Computed values

1. Al8SbAs7 in F-43m, Ti on Al's site, an ordered alloy, on the 16e site with 4 As neighbours at a mean 2.48 Å: r2SCAN with HSE06 band edges (remark: this method missed its lab check) highest stable defect charge state 1 e, lower end of the stable charge-state range -1 e
2. monoclinic ZrO2 in P21/c, Si on Zr's site next to interstitial F, charge -1, C1 symmetry, atom: the defect's F, with 1 Si and 7 O as neighbours: DFT (r2SCAN) on-site force constant along the stiffest axis (all other atoms fixed) 44.5 eV/Å², on-site IFC (intermediate axis, other atoms fixed) 9.04 eV/Å², self-force constant along the softest principal axis with the rest of the lattice frozen 8.19 eV/Å²